{"formula": "methylated amorphous SiO2 as a model for SiOCH, with 2.8 Si–CH3 nm⁻² and 1.4 OH nm⁻²", "case": "reaction C-H* + RuO4 → C-(RuO4·H)* at a full inhibitor layer of 1,3-dimethylimidazol-2-ylidene (bound by IMe + H* → C5H9N2*; 0.7 per nm²), surface cell area 1.45 nm²", "xc": "r2SCAN+rVV10", "remark": "not checked against measurements; an unconfirmed saddle; one patch of a glass that a learned potential made; the slab may have a lower form", "transition-state energy (relative to the separated reactants) [eV]": 0.72, "activation barrier (from the adsorbed state) [eV]": 1.21, "shift of the transition-state energy by the inhibitor (inhibited less uninhibited surface, each at its best site) [eV]": -0.06}